Computed values

Formula & Symmetry & System & Functional & Remark & Result \\
\hline
monoclinic Na₂AgTl₃S₆ & C2/m & - & DFT-PBEsol & - & bulk elastic modulus 49 GPa \\
orthorhombic NbPd₂ & Immm & - & DFT-r2SCAN & - & electronic DOS in a window of about ±0.4 eV centered on the Fermi energy 0.595 states/eV per atom \\
KCrS2O8 & P-3 & - & MVS & - & maximum local spin moment 2.863 μB \\
HfTi2Zn3 & P4/mmm & neutral Zn-on-Ti antisite, 24-atom cell & DFT-HSE06 & - & calculated electronic gap between occupied and empty levels 0.000 eV \\
tetragonal MgTiTa & P4/nmm & Sc replacing Ta, 1 in 8 & DFT-HSE06 & - & ΔE_sub 0.69 eV \\
Sr2CuFeO3S & P4/nmm & (100) surface, 5.8 Å film & DFT-HSE06 & doubtful: it includes the strain energy of another functional's geometry & γ_surf 0.88 J/m2 \\
YScFe2CGe2 & Cm & (010) surface, 9.6 Å film & DFT-r2SCAN & doubtful & electronic DOS in a window of about ±0.2 eV centered on the Fermi energy 0.480 states/eV per atom; spin polarization around the Fermi energy 6.36 %; maximum local spin moment 2.106 μB \\
Zr5Pt3 & P-4m2 & - & SCAN & doubtful: it includes the strain energy of another functional's geometry & formation enthalpy -0.95 eV per atom \\
cubic IrIn₂(110) & Fm-3m & 6.7 Å film & optB88-vdW & - & E_vac − EF 4.62 eV \\
LaYRuCu & - & slab model of the (110) surface, about 7 Å thick, with Ni for the outermost Cu & DFT-PBEsol & doubtful & electronic DOS in a window of about ±0.2 eV centered on the Fermi energy 0.642 states/eV per atom \\
tetragonal ZnIn₈ & I4/mmm & - & DFT-PBEsol & - & cell parameter a 9.847 Å; unit-cell parameter c 4.466 Å; density ρ 7.545 g/cm^3; mean nearest-neighbor separation 3.175 Å; smallest interatomic separation 3.161 Å \\
Pt3TeS2Se3 & P3m1 & - & r²SCAN+D3(BJ) & doubtful & electronic DOS in a window of about ±0.4 eV centered on the Fermi energy 0.212 states/eV per atom \\
tetragonal Fe₅Co₂Pt₂Ni(110) & P4mm & 5.7 Å film & DFT-PBEsol & - & E_vac − EF 4.97 eV \\
monoclinic Y₂FeC₂(010) & C2/m & 10.0 Å film & v2-sregTM & - & magnetic moment 0.39 μ_B/atom \\
RuNi₂Cu₂Al₅ & - & slab model of the (110) surface, about 8 Å thick (on the ordered crystal's own axes), with Pt for the outermost Al & DFT-PBEsol & - & mean nearest-neighbor separation 2.466 Å; thickness excluding van der Waals radii 6.887 Å; nearest-neighbour distance from a substitution site to the rest of the slab 2.495 Å \\
tetragonal MnCo₅Ga₄ & P4/mmm & - & DFT-r2SCAN & doubtful & electronic DOS in a window of about ±0.2 eV centered on the Fermi energy 0.356 states/eV per atom; spin polarization around the Fermi energy 12.72 %; maximum local spin moment 3.357 μB \\
orthorhombic Mg₂In₆Ga & Immm & - & DFT-PBEsol & - & mean atomic volume 23.4 Å³ per atom \\
MgSiO3 post-perovskite & Cmcm & - & DFT-HSE06 & - & cell parameter a 2.679 Å; length of lattice vector b 9.085 Å; unit-cell parameter c 6.646 Å \\
orthorhombic BaSrCdPBi(010) & Cmc2₁ & 17.0 Å film & DFT-r2SCAN & - & γ_surf 0.82 J/m2 \\
monoclinic HCuTlSO₅ & P2₁/m & - & DFT-PBEsol & - & calculated largest spacing between adjacent energy levels near the Fermi level 2.086 eV \\
tetragonal Cs₂TeCl₄Br₂(100) & I4/mmm & 11.3 Å film & r²SCAN+D4 & - & γ_surf 0.15 J/m2 \\
Zr2N2O & Immm & V substituting for Zr, under +3% of biaxial strain in the (100) plane (on the ordered crystal's own axes), 25% V & evGW0@r²SCAN & - & calculated electronic gap between occupied and empty levels 1.509 eV \\
TiMnIrSn & F-43m & - & DFT-HSE06 & - & calculated band gap Eg 1.26 eV \\
orthorhombic TaV₃Mo₄ & Pmmm & Ti replacing vanadium (site 1 of 2), 1 in 12 & r²SCAN+SOC & - & electronic DOS in a window of about ±0.4 eV centered on the Fermi energy 0.868 states/eV per atom \\